crystal & symmetry & system & method & remark & result \\
\hline
Ge(100)-(2×1) with mixed SH/H termination, one SH and one H on every dimer, all SH on a common side of the row & - & etch step (*Ge)2(*GeH)Ge(SH) + H2O(g) + H2O(g) → (*Ge)2(*GeH)Ge(OH) + H2O(g) + H2S(g) (H2O replacing SH, with a second H2O as the proton's relay), site Ge starting with bonds to S at 2.26 Å and to Ge at 2.45, 2.46, 2.50 Å, 1.28 nm² cell & ωB97M-V//r²SCAN+rVV10 with a CCSD(T) cluster correction & not checked against measurements & co-adsorption energy of both molecules before reaction (negative if bound) -0.98 eV; reaction energy (from the separated reactants to the separated products) 0.49 eV; reaction energy (from the separated reactants to the adsorbed products, before desorption) 0.35 eV; desorption energy of both gaseous products 0.14 eV \\
gaseous Co(allyl)(CO)3 & - & name: (allyl)tricarbonylcobalt & G0W0@ωB97X-D3(BJ)//ωB97X-D3(BJ) & not checked against measurements & binding energy of occupied level 1 (counted from the highest, with levels of like energy grouped) 7.6 eV; binding energy of occupied level 2 (counted from the highest, with levels of like energy grouped) 8.5 eV; binding energy of occupied level 3 (counted from the highest, with levels of like energy grouped) 8.8 eV; binding energy of occupied level 4 (counted from the highest, with levels of like energy grouped) 9.3 eV; binding energy of occupied level 5 (counted from the highest, with levels of like energy grouped) 9.3 eV; binding energy of occupied level 6 (counted from the highest, with levels of like energy grouped) 11.3 eV \\
SiH$_{3}$N(CH$_{3}$)$_{2}$* → SiH$_{2}$N(CH$_{3}$)$_{2}$* + H* on the Ni-terminated δ-Ni$_{2}$Si(100) surface (b < a < c setting) with 5.7 Cl/nm² preadsorbed & - & periodic surface cell of 1.05 square nanometres & harmonic transition-state theory on optB88-vdW//rev-vdW-DF2 & the same calculation in rev-vdW-DF2 missed its lab check on clean surfaces' barriers; the layer rearranges into a higher form than its reference, and a lower one may exist; it may split as it lands; may be too fast, as any rise to the separated fragments isn't counted & log10 of the forward rate constant in s⁻¹ (200 °C) 12.6; log10 of the forward rate constant in s⁻¹ (300 °C) 12.6; log10 of the forward rate constant in s⁻¹ (400 °C) 12.6 \\
SiI$_{3}$* → SiI$_{2}$* + I* on the Si/Ti-terminated C54-TiSi$_{2}$(131) surface (lattice parameters a < b < c) & - & - & harmonic transition-state theory on RPBE//rev-vdW-DF2 & - & log10 of the forward rate constant in s⁻¹ (200 °C) 12.0; log10 of the forward rate constant in s⁻¹ (300 °C) 12.1; log10 of the forward rate constant in s⁻¹ (400 °C) 12.1; log10 of the backward rate constant in s⁻¹ (300 °C, per site at unit coverages) 7.7 \\
alpha-Al$_{2}$O$_{3}$(1$\bar{1}$02) bearing 4.1 terminal OH/nm² and 4.1 bridging OH/nm² & - & etch step *Al + *OH + HI(g) → *Al-I + H2O(g) (HI turning OH into H2O), lateral cell size: 1.22 nm² & r²SCAN+rVV10 & not checked against measurements; a better way to the gas may need less; no saddle was found & overall barrier (largest rise from any state to a later one, desorption included) 1.53 eV \\
amorphous In-Ga-Zn oxide (In:Ga:Zn = 2:3:1) & - & O atom (neighbours Ga at 1.86 Å (which has 4 O), In at 2.05 Å (5 O), Ga at 2.23 Å (5 O)), defect-free, quenched sample 6 & r²SCAN ΔSCF & not checked against measurements; a learned potential made the glass & core-level O 1s binding-energy shift (relative to its element's mean in the defect-free film) 0.12 eV \\
HfZrO$_{4}$ & Pc & lanthanum–tantalum complex (LaHf–TaHf), polar orthorhombic phase, Hf and Zr in alternate (001) planes, charge +1, spin 1/2, about C1 symmetry, nucleus: O with 1 O at 2.08 Å, 2 Hf at 2.21 to 2.25 Å and 2 Zr at 2.22 to 2.33 Å, 2.08 Å from the atom with the most spin & HSE06 & a lower, rearranged state exists & principal ¹⁷O hyperfine value (smallest in size) -4.12 MHz; principal ¹⁷O hyperfine value (middle in size) -4.56 MHz; principal ¹⁷O hyperfine value (largest in size) -203 MHz; core-polarization part of the isotropic ¹⁷O hyperfine coupling 56.7 MHz \\
the reaction CH3N(CH3)CH2CH2NCH3* → CH3N(CH3)CH2CH2NCH2* + H* on Al-terminated Ni2Al3(10-11) & - & - & rev-vdW-DF2 & this method missed its lab check; the barrier may be too low, as DFT didn't follow the whole path & activation barrier from the adsorbed reactant 1.08 eV \\
VN & P$\bar{6}$m2 & beryllium impurity atoms dissolved, rich limits from the elemental reference phases or the onset of spontaneous vacancy formation, neglecting secondary compound phases & optB86b-vdW on r²SCAN geometries & the same calculation in r2SCAN missed its lab check; a structure wasn't relaxed in its final electronic state; this route is in doubt & equilibrium activation energy of diffusion by V vacancies, from its most stable site (V-rich) 7.80 eV; equilibrium activation energy of diffusion by N vacancies, from its most stable site (V-rich) 5.09 eV; equilibrium activation energy of diffusion by V vacancies, from its most stable site (N-rich) 3.46 eV; equilibrium activation energy of diffusion by N vacancies, from its most stable site (N-rich) 11.69 eV \\
baddeleyite-type HfO$_{2}$ & - & barium–vacancy complex (BaHf–VO), charge -1, spin 1/2, on the O site with 3 Hf at a mean 2.08 Å, about C1 symmetry, nucleus: O with 4 Hf at 2.07 to 2.25 Å, 5.52 Å from the atom with the most spin & HSE06 & - & principal ¹⁷O hyperfine value (smallest in size) -6.91 MHz; principal ¹⁷O hyperfine value (middle in size) -7.01 MHz; principal ¹⁷O hyperfine value (largest in size) -11.0 MHz; core-polarization part of the isotropic ¹⁷O hyperfine coupling 0.83 MHz \\
β-Si$_{3}$N$_{4}$(10$\bar{1}$0) (NH$_{2}$: 4.5 nm⁻², NH: 4.5 nm⁻²) & - & etch step (*N)3Si(NH2) + HCl(g) → (*N)3SiCl + NH3(g) (HCl replacing NH2), lateral cell size: 1.32 nm² & RPBE//r²SCAN+rVV10 & not checked against measurements; a proton is already shared or passed in the adsorbed state & adsorption energy before reaction (negative if bound) -0.97 eV \\
4H-SiC & P6$_{3}$mc & phosphorus–sulfur complex (PSi–SC), ground-state configuration in each charge state & HSE06 & the pair may not be bound; not checked against measurements & transition level above the valence band top at a hydrostatic volume change of -1.5% (+3/+2) 1.322 eV; transition level above the valence band top at a hydrostatic volume change of +1.5% (+3/+2) 1.275 eV; transition level above the valence band top at -2% biaxial strain in the (001) plane (+3/+2) 1.288 eV; transition level above the valence band top at +2% biaxial strain in the (001) plane (+3/+2) 1.112 eV; transition level above the valence band top at -1% strain under uniaxial stress along [100] in the most favourable orientation (+3/+2) 1.224 eV; transition level above the valence band top at +1% strain under uniaxial stress along [100] in the most favourable orientation (+3/+2) 1.232 eV \\